Calculations on a free-standing (100) film of 6 cation layers cut from β (C2/m) Ga2O3 (indexed on a 12.2 × 3.0 × 5.8 Å cell, 2×1 cell, bare, doped with 1 Si for Ga and 1 N for O per 35 Å² cell, dopants in the outermost cation layer) with r2SCAN+rVV10 (remark: not checked against measurements) yield an average effective coordination number (ECN) of silicon atoms of 4.0, a mean Si bond distance of 1.700 Å, an average net Bader charge per Si atom of 3.15 e, an average number of cations coordinated to N of 3, a mean N bond distance of 1.860 Å and an average net Bader charge per N atom of -1.85 e.